| crystal | space group | case | functional | remark | result |
|---|---|---|---|---|---|
| zinc-blende ZnS | F-43m, cubic | Na–H complex (Na_Zn–H_i), most stable geometry for each charge state | r²SCAN | the pair may not be bound; not checked against measurements | lowest eigenvalue of the elastic dipole tensor in charge state -2, with the Fermi level at the VBM (positive for lattice expansion) 7.0 eV; P_2 (principal elastic dipole components ordered P_1 ≤ P_2 ≤ P_3, positive = expansive), q = -2, E_F = E_VBM 7.1 eV; largest principal value of the elastic dipole tensor in charge state -2 with the Fermi level at the VBM (positive for lattice expansion) 9.3 eV |
| m-HfO2 | - | Mn at an interstitial site (Mn_i) | HSE | a lower state may be missing; less sure for a partly filled d or f shell; a charge may not be stable; the carriers may be the host's own; the host's gap may be too narrow; this method missed its lab check | (4+/3+) thermodynamic transition level above the valence band edge 0.14 eV |